{"compound": "TaWIrCo5", "space_group": "Amm2", "method": "r2SCAN", "formation energy per atom [eV atom⁻¹]": -0.08}
{"compound": "Fe2AlSi", "space_group": "P4/mmm", "method": "MACE-MPA-0 (machine-learned potential)", "mean atomic volume [Å^3/atom]": 10.9}
{"compound": "Ti5CrMn6", "space_group": "Immm", "method": "PBEsol", "mean atomic volume [Å^3/atom]": 12.4}
{"compound": "C4H10N4Se2", "space_group": "P-1", "system": "pressure: 4 GPa", "method": "rVV10", "theoretical band-gap energy [eV]": 2.45}
{"compound": "Sr2LuBiO6", "space_group": "C2/m", "system": "(010) biaxial strain, ε = -1.6%", "method": "HSE06", "maximum first-shell Lu–neighbour separation r_max [Å]": 2.187, "ε_zz (z normal to the (010) plane) [%]": 1.133}
{"compound": "Sn3SSeTe", "space_group": "Cm", "method": "LDA", "remark": "doubtful: it includes the strain energy of another functional's geometry", "formation energy per atom [eV atom⁻¹]": -0.40}
{"compound": "Y2WMoGe2C", "space_group": "Cm", "system": "uniaxial [001] strain of +1.5%", "method": "PBEsol", "mean atomic volume [Å^3/atom]": 17.8}
{"compound": "RuGe", "space_group": "P6_3/mmc", "system": "initially NiAs-type", "method": "r2SCAN", "ρ [g cm⁻³]": 9.378, "average nearest-neighbor distance ⟨d_NN⟩ [Å]": 2.489, "unit-cell parameter a [Å]": 3.437, "lattice parameter c [Å]": 6.012, "minimum pair distance r_min around Ru sites [Å]": 2.489}
{"compound": "MgZrZn", "space_group": "P4/nmm", "method": "r2SCAN", "N(E) within ~0.2 eV of E_F [states/eV per atom]": 0.520, "arithmetic mean of the Voigt and Reuss shear moduli [GPa]": 45.72, "isotropic Young's modulus in the Voigt–Reuss–Hill (VRH) scheme [GPa]": 112.7, "elastic modulus C11 [GPa]": 132.8, "elastic modulus C12 [GPa]": 31.43, "elastic modulus C13 [GPa]": 52.39}
{"compound": "LiClF6", "space_group": "R-3", "method": "r2SCAN", "onset of the high-absorption region (α ≥ 10/μm) [eV]": 3.298, "optical reflectivity at a wavelength of 589 nm [%]": 12.14, "refractive index at 589 nm": 2.070, "imaginary refractive index (589 nm)": 0.000, "refractive index at 193 nm": 2.257, "imaginary refractive index (193 nm)": 0.120}
{"compound": "MgZr3O", "space_group": "Cmcm", "method": "PBEsol", "formation energy per atom [eV atom⁻¹]": -1.10}
{"compound": "Au2Ag6Bi", "space_group": "Immm", "method": "PBEsol", "bulk modulus B [GPa]": 112}
{"compound": "MgB2GeO6", "space_group": "R-3", "system": "pressure: 8 GPa", "method": "DD-PBE0", "theoretical minimum direct band gap [eV]": 8.494, "optical transition energy (median) [eV]": 16.22}
{"compound": "CsMgZn3As3", "space_group": "Pmm2", "method": "HSE06", "theoretical band-gap energy [eV]": 1.02}
{"compound": "PtAu4Cu3", "space_group": "Pmmm", "method": "PBEsol", "bulk modulus B [GPa]": 183}
{"compound": "Mg4CdZnS6", "space_group": "P2/m", "system": "pressure: 4 GPa", "method": "r2SCAN+D4", "hole effective mass (harmonic mean over directions) [m₀]": 0.749}
{"compound": "Mo2CrRhN", "space_group": "P4/mmm", "method": "LDA", "remark": "doubtful: it includes the strain energy of another functional's geometry", "formation energy per atom [eV atom⁻¹]": -0.43}
{"compound": "niobium gallium carbide (Nb2GaC)", "space_group": "R-3m", "method": "SevenNet-0 (machine-learned potential)", "formation energy per atom [eV atom⁻¹]": -0.55}
{"compound": "CdAl4Sb4Se", "space_group": "R3m", "method": "HSE06", "mean atomic volume [Å^3/atom]": 29.3}
{"compound": "C24H12", "space_group": "P21/c", "system": "at 2 GPa", "method": "HSE06+D3(BJ)", "remark": "without LO-TO splitting", "highest-frequency Γ mode without LO–TO splitting [cm^-1]": 3270}
{"compound": "Pt3Pd4Ge4", "space_group": "P3m1", "system": "on the lattice of Pt3Ni4Ge4", "method": "r2SCAN", "N(E) within ~0.4 eV of E_F [states/eV per atom]": 0.312}
{"compound": "Pd6AuCu", "space_group": "P4/mmm", "system": "uniaxial [001] strain of -2.4%", "method": "r2SCAN", "mean atomic volume [Å^3/atom]": 14.8}
{"compound": "Na4HClBr2", "space_group": "P2/m", "method": "PBEsol", "bulk modulus B [GPa]": 22}
{"compound": "CaAg2SnSe4", "space_group": "I-42m", "system": "with the lattice vectors of CaAg2SnS4", "method": "PBEsol", "average electron effective mass [m₀]": 0.14}
{"compound": "WTiCrC3", "space_group": "P-6m2", "system": "P-6m2 site ordering, fraction of unlike pairs = 14%", "method": "r2SCAN-L", "remark": "doubtful: it includes the strain energy of another functional's geometry", "formation energy per atom [eV atom⁻¹]": -0.12}
{"compound": "AuIn", "space_group": "Pnma", "system": "uniaxial [100] strain of +2.4%", "method": "HSE06", "theoretical band-gap energy [eV]": 0.00, "measured": "unstrained AuIn (phase not stated): band gap 0 eV (a metal, no gap)"}
{"compound": "Sc2GeO2", "space_group": "I4/mmm", "method": "MACE-MPA-0 (machine-learned potential)", "elastic modulus C44 [GPa]": 8.69, "Hill-averaged Poisson ratio": 0.297}
{"compound": "Sr3Y2Cu2O5Se2", "space_group": "I4/mmm", "method": "SevenNet-l3i5 (machine-learned potential)", "remark": "without LO-TO splitting", "highest-frequency Γ mode without LO–TO splitting [cm^-1]": 645}
{"compound": "Pd5Sn2", "space_group": "P4/mmm", "method": "WC", "N(E) within ~0.2 eV of E_F [states/eV per atom]": 0.179}
{"compound": "FeCo2Rh", "space_group": "I-4m2", "method": "r2SCAN", "remark": "doubtful", "element-resolved orbital moment for the most magnetic element [μ_B]": 0.058}
{"compound": "TaSn2S6", "space_group": "R-3", "system": "sheared by +2.25% between the [11-20] and [0001] axes", "method": "r2SCAN+rVV10", "theoretical band-gap energy [eV]": 0.00}
{"compound": "ScZnBi", "space_group": "I4/mmm", "method": "vdW-DF-cx", "remark": "doubtful: it includes the strain energy of another functional's geometry", "formation energy per atom [eV atom⁻¹]": -0.33}